| Formula | Space group | System | Functional | Remark | Result |
|---|---|---|---|---|---|
| Ta | Im-3m | step along [001] on the (110) surface, unreconstructed, one layer high, from the vicinal (750) surface with terraces 13.9 Å wide | LDA on rescaled PBEsol geometries | the same calculation in r2SCAN+rVV10 missed its lab check | step formation energy per period 498 meV; step formation energy per length 152.8 meV/Å |
| gas-phase dissociation SnEtCl3 → SnCl3 + C2H5 | - | - | B2GP-PLYP-D3(BJ)//ωB97X-D3(BJ) | not checked against measurements | bond dissociation energy at 0 K 2.76 eV |
| otherwise clean silicon(111)-2×2 with adatoms | - | reaction CH3* + H* → CH4(g) (recombinative desorption) at an adatom and the nearest rest atom (Si-CH3 and Ge-H), 1.54 nm² cell | rev-vdW-DF2//r2SCAN+rVV10 | not checked against measurements | reaction energy (to the separated products) 0.80 eV; reaction energy (to the adsorbed products, before desorption) 0.71 eV; desorption energy of the gaseous product 0.09 eV |
| Al2MgO4 spinel | - | substitutional Cr on the Al site (Cr_Al) | r2SCAN with HSE06 band edges | less sure for a partly filled d or f shell; the carriers may be the host's own; a charge may not be stable; the host's gap may be too narrow; this method missed its lab check | transition level above valence band (+2/+1) 0.53 eV; transition level below conduction band (+2/+1) 6.65 eV |
| amorphous mixed oxide of indium, gallium and zinc in the atomic proportions 10:1:1 | - | O atom (bonded to 3 In at 2.03 to 2.14 Å), defect-free, quenched sample 3 | r²SCAN | such values missed their lab check; a learned potential made the glass | quadrupole coupling C_Q of ¹⁷O 3.70 MHz; field-gradient asymmetry η 0.88 |
| HfO2 with the monoclinic P21/c structure, N incorporated on 3.12% of anion sites, O-site vacancies (1.56%) providing charge compensation | - | clamped to the polar phase's (111) plane at +2% biaxial strain, in its own lowest orientation, Hf32O61N2 cell | r2SCAN+rVV10 | - | effective coordination number of Hf 6.6; mean bond length of Hf 2.122 Å; effective coordination number of N 3.8; mean bond length of N 2.109 Å; effective coordination number of O 3.4; mean bond length of O 2.120 Å |
| hydroxylated monoclinic HfO2(-111) bearing 2.3 μ1-OH, 2.3 bridging OH and 2.3 H2O per nm² | - | etch step *Hf + *OH + HF(g) + HF(g) → *Hf-F + HF(g) + H2O(g) (HF turning OH into H2O, with a second HF as the proton's relay), 1.31 nm² cell | r2SCAN+rVV10 | the saddle covers only a later part of the step | zero-point correction to the activation barrier (from the start of the path) 0.00 eV; zero-point correction to the transition-state energy (relative to the separated reactants) 0.18 eV |
| reactant complex of the gas-phase ligand exchange Ti(N(CH3)2)3Cp + AlH3 → TiH(N(CH3)2)2Cp + AlH2(N(CH3)2) | - | singlet | ωB97X-D3(BJ) | - | Ti-N distance (bond that the reaction breaks) 2.09 Å; Ti-N Mayer bond order (bond that the reaction breaks) 0.60; Al-H distance (bond that the reaction breaks) 1.61 Å; Al-H Mayer bond order (bond that the reaction breaks) 0.87; Ti-H distance (bond that the reaction forms) 3.35 Å; Ti-H Mayer bond order (bond that the reaction forms) 0.10 |
| SiH3OCH(CH3)2 adsorbed on Si-terminated C49-TiSi2(021) (axes a < c < b) | - | - | rev-vdW-DF2 | - | zero-point energy change on adsorption 0.03 eV; net Bader charge on the adsorbate -0.07 e; work function change on adsorption (one adsorbate per 1.36 nm²) -0.91 eV; highest harmonic wavenumber of the adsorbate 3018 cm-1 |
| AgScGe | P-62m | r2SCAN structure | PBEsol | - | ballistic conductance per area (across the (0001) plane) 0.139 ×10¹⁵ S/m²; ballistic conductance per area (across the (10-10) plane) 0.0786 ×10¹⁵ S/m²; ballistic conductance per area (across the (11-20) plane) 0.0774 ×10¹⁵ S/m²; ballistic conductance per area (across the (10-11) plane) 0.127 ×10¹⁵ S/m² |
| pyridine adsorbed on hydroxylated rutile SnO2(110), with 4.7 terminal OH and 4.7 bridging OH per nm² | - | coverage 0.78 per nm², intact | r2SCAN+rVV10 | - | shortest hydrogen bond (O-H···N, from the surface's H to the acceptor) 1.73 Å |
| amorphous indium-gallium oxide (3:1 In:Ga) | - | In atom (bonded to 6 O at 2.08 to 2.33 Å), defect-free, quenched sample 2 | HSE06 on r2SCAN geometries | such values missed their lab check, which had only other elements; a learned potential made the glass | quadrupole coupling C_Q of ¹¹⁵In 317 MHz |
| amorphous indium-gallium oxide (1:5 In:Ga) | - | Ga atom (bonded to 4 O; 2.35 Å from the defect) at an O vacancy holding one H (charge +1; as H on metal; the missing O was bonded to 3 Ga; nearest metals Ga at 2.0 Å, Ga at 2.2 Å, Ga at 2.7 Å, Ga at 3.0 Å and Ga at 3.3 Å) | r²SCAN | not checked against measurements; a learned potential made the glass; includes a lasting rearrangement of the glass; without the cell's charged background, about 0.2 eV higher per unit of positive charge; with the core hole its sign may differ | initial-state Ga 1s binding-energy shift (relative to its element's mean in the defect-free film) 0.94 eV; initial-state Ga 1s binding-energy shift (relative to the same atom without the defect) 0.68 eV |
| La substituting for Al in amorphous Al2O3 sandwiched between Ru(0001) electrodes | - | 8.9 Å from the electrode's outer plane at interface 2, in the amorphous Al2O3, at a site bonded to 4 O, 10.5×10¹³ per cm² | r²SCAN | one site in one model; the defect moves or rebonds away from this site | charge state at the electrode's Fermi level 0.00 e; number of Bader electrons that the electrode gains from the defect 0.09; Bader charge of the La atom 2.20 e; length of the La atom's shortest bond, to O 2.27 Å |
| Si2N2O | Cmc21 | N-O pair (N_O–O_N), charge -2, C1 symmetry | HSE06 at r2SCAN's lattice | the structure may be metastable in r2SCAN | mean distance from O to 2 Si neighbours (for the defect's O) 1.781 Å |
| bare Ru(0001) | - | reaction [C5H14NSi]* + RuCpEt(CO)2 → Et* + [C5H14NSi]Ru(C5H5)(CO)2* (RuCpEt(CO)2 = dicarbonyl(cyclopentadienyl)(ethyl)ruthenium) at a full inhibitor layer of (dimethylamino)trimethylsilane (bound by SiMe3(NMe2) → SiC5H14N* + ½ H2; 1.9 per nm²), 1.57 nm² cell, gas at 10 Pa | transition-state theory on rev-vdW-DF2//r2SCAN+rVV10 | not checked against measurements; from a constrained structure, not a true saddle; with estimated vibrations | log10 of the rate constant of the reaction from the adsorbed state in s⁻¹ (250 °C) -20.3 |
| interstitial H in amorphous In2O3 | - | charge -1, as a hydroxyl whose O is bonded to In at 2.17 Å, In at 2.33 Å, In at 2.43 Å, with the next O 1.67 Å from H | r²SCAN | a learned potential made the glass; this method's wavenumbers just missed their lab check | harmonic O-H stretch wavenumber 3125 cm-1; O-H bond length 0.995 Å; Bader charge of H 0.61 e |
| decomposition SiFN(CH3)2* → SiN(CH3)2* + F* over Ni-terminated δ-Ni2Si(100), indexed with b < a < c | - | - | r2SCAN+rVV10//rev-vdW-DF2 | not checked against measurements | reaction energy (each species adsorbed separately) 0.98 eV |
| acetylacetone (enol) adsorbed on bare rutile TiO2(110) | - | coverage 0.87 per nm², intact | r2SCAN+rVV10 | depends on the slab's thickness; at best metastable, as a reacted form is lower in r2SCAN+rVV10 | adsorption energy (negative if bound) -1.71 eV |
| native oxide of Co metal (wurtzite CoO(0001) model, 5.7 bridging OH groups per nm²) | - | reaction O-H* + HfCl4 → O-HfCl3* + HCl at a full inhibitor layer of aniline (bound by aniline + OH* → C6H6N* + H2O; 3.6 per nm²), 1.40 nm² cell, gas at 10 Pa | transition-state theory on HSE06-D3(BJ)//r2SCAN+rVV10 | not checked against measurements; a higher saddle may lie on the way; from a constrained structure, not a true saddle; the rate leaves out the wait in a deeper state, so may be far too fast; with estimated vibrations | log10 of the net rate per site in s⁻¹, ignoring competing reactions (150 °C) 2.0; log10 of the net rate per site in s⁻¹, ignoring competing reactions (250 °C) 3.8; log10 of the net rate per site in s⁻¹, ignoring competing reactions (350 °C) 4.1 |
| Si(001)-(2×1) with no spectator adsorbates around the reaction site | - | reaction Cl* + H* → HCl(g) (recombinative desorption) at facing atoms of two dimer rows (Si-Cl and Si-H), 2.36 nm² cell | r2SCAN+rVV10 | - | zero-point correction to the activation barrier -0.10 eV |
| PO surface species on a Mo3Si(110) slab with silicon termination | - | - | rev-vdW-DF2 | - | shortest bond from adsorbate O to surface Mo 2.00 Å; shortest bond from adsorbate P to surface Si 2.26 Å; shortest bond from adsorbate P to surface Mo 2.53 Å; O-P bond length within the adsorbate 1.66 Å |
| bare Rh(111) surface | - | reaction H2O → OH* + H* (dissociative adsorption), 0.99 nm² cell | transition-state theory on r2SCAN+rVV10 | this method missed its lab check on barriers; r2SCAN+rVV10's magnetism here may be an artefact | log10 of the rate constant of crossing the barrier in s⁻¹ (from the adsorbed state, 300 °C) 5.5; log10 of the rate constant of crossing the barrier in s⁻¹ (from the adsorbed state, 400 °C) 6.5 |
| gaseous BiH2⁺ | - | singlet, cation of: bismuth dihydride | ωB97X-D3(BJ) | - | harmonic wavenumber (mode 1 of 3 in ascending order) 816 cm-1; harmonic wavenumber (mode 2 of 3 in ascending order) 1954 cm-1; harmonic wavenumber (mode 3 of 3 in ascending order) 1960 cm-1 |